DFT results

Compound, Case, Method, Remark, Result
CH2 adsorbed on Si-terminated NbSi2(10-12) precovered with 7.8 CH3 per nm², 1.53 nm² cell, r2SCAN+rVV10//rev-vdW-DF2, the same calculation in rev-vdW-DF2 missed its lab check on clean surfaces; the surface itself rearranges; an adsorbed state may be short-lived; may include a further rebuilding of the surface, formation energy (against CH4(g) and H2(g)) 1.23 eV; change in adsorption energy from the clean surface (positive if weaker) 0.80 eV
atomic H adsorbed on Ni/Si-terminated NiSi(111) precovered with 1.9 dmap per nm², "1.54 nm² cell, dmap: 1-dimethylamino-2-propoxide", r2SCAN+rVV10//rev-vdW-DF2, the same calculation in rev-vdW-DF2 missed its lab check on clean surfaces; the layer rearranges into a lower form than its reference, formation energy (against H2(g)) -0.76 eV
"substitutional gallium (Ga_Al) near the interface in an amorphous Al2O3-on-In3GaZn2O8 stack, both layers amorphous", "5.1 Å into the amorphous Al2O3 from interface 1, at a site bonded to 5 O, Fermi level at the VBM of amorphous In3GaZn2O8, against α-Ga and fcc Al", r2SCAN, one site in one model; not checked against measurements, formation energy (charge 0) 3.08 eV
Mo((CH3)3CN)(N(CH3)2)2 adsorbed on Si-terminated Mo5Si3(110), -, rev-vdW-DF2, this method missed its lab check, "formation energy (against Mo(s), CH4(g), NH3(g) and H2(g)) 5.15 eV"
CH2 on F/Rh(111) at an F precoverage of 11.9 atoms/nm², supercell area of 1.01 nm², r2SCAN+rVV10//rev-vdW-DF2, the same calculation in rev-vdW-DF2 missed its lab check on clean surfaces; the slab's lower magnetic state isn't used, formation energy (against CH4(g) and H2(g)) 1.15 eV; change in adsorption energy from the clean surface (positive if weaker) 0.54 eV
CH3CH2O adsorbed at Ru(0001) with 1.9 nm⁻² of pre-adsorbed chd, "1.59 nm² cell, chd: 1,3-cyclohexadiene", r2SCAN+rVV10//rev-vdW-DF2, the same calculation in rev-vdW-DF2 missed its lab check on clean surfaces, "formation energy (against CH4(g), H2O(g) and H2(g)) 0.95 eV"
gallium vacancy near the interface of Si3N4 with the two polar faces of Al0.25Ga0.75N, "3.2 Å into the Al0.25Ga0.75N from interface 1, the metal face, (0001), of Al0.25Ga0.75N against Si3N4, at a site bonded to 4 N, Fermi level at the VBM of Al0.25Ga0.75N, against α-Ga", HSE06, one site in one model; a broken-symmetry spin state; a hybrid's energy for a metal is a doubtful reference; not checked against measurements, formation energy (charge +1) 6.44 eV
Al(N(CH3)2)(dmap) adsorbed on Al-terminated Ni2Al3(10-11), dmap: 1-dimethylamino-2-propoxide, r2SCAN+rVV10//rev-vdW-DF2, the same calculation in rev-vdW-DF2 missed its lab check, "formation energy (against Al(s), CH4(g), H2O(g), NH3(g) and H2(g)) 3.10 eV"
O_N near the Al2O3/GaN(0001) interface, "6.1 Å into the GaN from interface 2, the N face, (000-1), of GaN against Al2O3, at a site bonded to 4 Ga, Fermi level at the VBM of GaN, against O2 molecules and N2 molecules", HSE06, one site in one model; not checked against measurements, formation energy (charge +1) -4.09 eV
CH3N(CH3)CH2CH* on Al-terminated NiAl(100), -, optB88-vdW//rev-vdW-DF2, the same calculation in rev-vdW-DF2 missed its lab check, "formation energy (against CH4(g), NH3(g) and H2(g)) 1.97 eV"
CH2CNCH/CoSi2(110) with mixed Co/Si termination, -, optB88-vdW//rev-vdW-DF2, the same calculation in rev-vdW-DF2 missed its lab check, "formation energy (against CH4(g), NH3(g) and H2(g)) 3.74 eV"
O interstitial at the SiO2/Si0.75Ge0.25(110) interface (Si0.75Ge0.25 strained to Si), "1.8 Å into the Si0.75Ge0.25 from interface 1, bonded to 2 Si at charge 0, bonded to 2 Si at charge -2, Fermi level at the VBM of Si0.75Ge0.25, against O2 molecules", r2SCAN, one site in one model; not checked against measurements, formation energy (charge 0) -3.19 eV; formation energy (charge -1) -0.99 eV; formation energy (charge -2) 0.05 eV
"CH2OH* on CO-precovered Ir(111), 7.8 CO nm⁻²", supercell area of 1.03 nm², rev-vdW-DF2, "this method missed its lab check on clean surfaces; the layer rearranges into a higher form than its reference, and a lower one may exist", "formation energy (against CH4(g), H2O(g) and H2(g)) 1.16 eV; change in adsorption energy from the clean surface (positive if weaker) 0.42 eV"
Ti(CH3C(CH3)O) adsorbed on Si/Ti-terminated C54-TiSi2(131) (axes a < b < c), -, RPBE//rev-vdW-DF2, the same calculation in rev-vdW-DF2 missed its lab check, "formation energy (against Ti(s), CH4(g), H2O(g) and H2(g)) 1.53 eV"
O_i near the a-HfO2/a-In2O3 interface, "3.1 Å into the amorphous HfO2 from interface 1, bonded to 3 Hf at charge 0, bonded to 3 Hf at charge -2, Fermi level at the VBM of amorphous In2O3, against O2 molecules", HSE06, one site in one model; includes a wider rearrangement of the stack; the defect moves or rebonds away from this site; not converged with the cell's size; not checked against measurements, formation energy (charge 0) -0.24 eV
an O vacancy near the interface of nitrided SiO2 on Si(110), "3.4 Å into the amorphous SiO2 from interface 1, at a site bonded to 2 Si, Fermi level at the VBM of Si, against O2 molecules", HISS, one site in one model; not checked against measurements, formation energy (charge +2) 7.08 eV; formation energy (charge +1) 7.30 eV; formation energy (charge 0) 6.03 eV
Hf on Si's site near the interface of monoclinic HfO2(001) on amorphous SiO2, "1.6 Å into the amorphous SiO2 from interface 2, at a site bonded to 4 O, Fermi level at the VBM of monoclinic HfO2, against hcp Hf and Si", HSE06, one site in one model; includes a wider rearrangement of the stack; its depth differs with its charge; a hybrid's energy for a metal is a doubtful reference; not checked against measurements, formation energy (charge +1) 0.31 eV
AlH(CH3O)* on Al-terminated D0₂₃ (tI16) ZrAl3(110), -, optB88-vdW//rev-vdW-DF2, the same calculation in rev-vdW-DF2 missed its lab check, "formation energy (against Al(s), CH4(g), H2O(g) and H2(g)) -1.05 eV"
interstitial H atom close to the interface of a-Al2O3 with bixbyite-type In2O3(001), "4.9 Å into the amorphous Al2O3 from interface 2, bonded to 1 O at charge +1, bonded to 2 Al at charge -1, Fermi level at the VBM of bixbyite In2O3, against H2 molecules", HSE06, one site in one model; its depth differs with its charge; not checked against measurements, formation energy (charge -1) 4.75 eV
H_i near the interface of Al0.5Ga0.5N grown pseudomorphically on GaN(0001), "6.3 Å into the Al0.5Ga0.5N from interface 1, the Ga face, (0001), of GaN against Al0.5Ga0.5N, bonded to 1 Ga + 1 N at charge +1, bonded to 1 Al + 2 Ga at charge -1, Fermi level at the VBM of GaN, against H2 molecules", HSE06, one site in one model; its depth differs with its charge; not checked against measurements, formation energy (charge +1) -0.80 eV; formation energy (charge -1) 4.96 eV
Mo(PF3)* on tetragonal MoSi2(110) (Mo/Si termination), -, r2SCAN+rVV10//rev-vdW-DF2, the same calculation in rev-vdW-DF2 missed its lab check; a ligand is bound by another atom than usual, "formation energy (against Mo(s), HF(g), PH3(g) and H2(g)) -1.48 eV"
SiCl2N(CH3)2 adsorbed on Sc/Si-terminated ScSi(010) (axes c < a < b), -, RPBE//rev-vdW-DF2, "the same calculation in rev-vdW-DF2 missed its lab check; some starts fell apart, so it may be short-lived", "formation energy (against CH4(g), NH3(g), SiH4(g), HCl(g) and H2(g)) -0.58 eV"
SiH3SiH2 on Cl/Mo(321) at an Cl precoverage of 7.2 atoms/nm², supercell area of 1.11 nm², rev-vdW-DF2, "this method missed its lab check on clean surfaces; the layer rearranges into a higher form than its reference, and a lower one may exist; an adsorbate has partly split; an adsorbed state may be short-lived", formation energy (against SiH4(g) and H2(g)) -1.73 eV; change in adsorption energy from the clean surface (positive if weaker) 1.64 eV
H interstitial defect in amorphous SnO2, "mean over 15 sites with 2 Sn around the hydroxyl's O, Fermi level at the conduction band minimum, against ½H2", HSE06, a learned potential made the glass; not checked against measurements, formation energy (charge +1) -1.54 eV
C_i near the a-Al2O3/a-InGaZn4O7 interface, "0.1 Å into the amorphous Al2O3 from interface 2, bonded to 2 O + 1 Zn at charge +3, bonded to 1 Ga + 1 O + 1 Zn at charge 0, Fermi level at the VBM of amorphous InGaZn4O7, against graphite", HSE06, one site in one model; includes a wider rearrangement of the stack; not checked against measurements, formation energy (charge +1) 1.44 eV; formation energy (charge 0) 4.26 eV
O vacancy occupied by a single H atom in amorphous In-Sn-Zn-O (In:Sn:Zn = 4:1:1), "mean over sites, Fermi level at the conduction band minimum, against ½O2 and ½H2", HSE06, a learned potential made the glass; not checked against measurements, formation energy (charge +1) 2.48 eV
SiHCl2 adsorbed on Si-terminated PtSi(011) (axes b < a < c) precovered with 3.8 CH3 per nm², supercell area of 1.58 nm², optB88-vdW//rev-vdW-DF2, the same calculation in rev-vdW-DF2 missed its lab check on clean surfaces, "formation energy (against HCl(g), SiH4(g) and H2(g)) -2.78 eV; change in adsorption energy from the clean surface (positive if weaker) -0.06 eV"
near-interfacial H_i defect in the SiO2-on-4H-SiC(1-100) structure, "1.8 Å into amorphous SiO2 from interface 2, bonded to 1 O at charge +1 and to 1 O at charge -1, EF at the VBM of 4H-SiC, relative to H2 molecules", HSE06, one site in one model; not checked against measurements, formation energy (charge +1) -0.95 eV
interstitial H near the interface of amorphous Al2O3 on ZnO(11-20), "1.8 Å into the amorphous Al2O3 from interface 1, bonded to 1 O at charge +1, bonded to 1 Al at charge -1, Fermi level at the VBM of ZnO, against H2 molecules", r2SCAN, one site in one model; not converged with the cell's size; not checked against measurements, formation energy (charge +1) -2.14 eV
Cu(dmap) adsorbed on Al-terminated θ-CuAl2(001) precovered with 10.9 O per nm², "1.83 nm² cell, dmap: 1-dimethylamino-2-propoxide", optB88-vdW//rev-vdW-DF2, the same calculation in rev-vdW-DF2 missed its lab check on clean surfaces; the surface itself rearranges; the layer rearranges into a lower form than its reference, "formation energy (against Cu(s), CH4(g), H2O(g), NH3(g) and H2(g)) 2.29 eV"
Ga vacancy near the Al2O3/In0.5Ga0.5As(001) (As-terminated) interface, "8.4 Å into the In0.5Ga0.5As from interface 2, the lower As-terminated (001) face of In0.5Ga0.5As against Al2O3, at a site bonded to 4 As, Fermi level at the VBM of In0.5Ga0.5As, against α-Ga", r2SCAN, one site in one model; the defect moves or rebonds away from this site; not checked against measurements, formation energy (charge 0) 3.42 eV
Co on Si's site near the interface of pseudomorphic Si0.75Ge0.25 on Si(001), "2.1 Å into the Si0.75Ge0.25 from interface 1, at a site bonded to 4 Si, Fermi level at the VBM of Si0.75Ge0.25, against hcp Co and Si", HISS, one site in one model; a hybrid's energy for a metal is a doubtful reference; not checked against measurements, formation energy (charge 0) 2.25 eV; formation energy (charge -1) 2.66 eV; formation energy (charge -2) 3.46 eV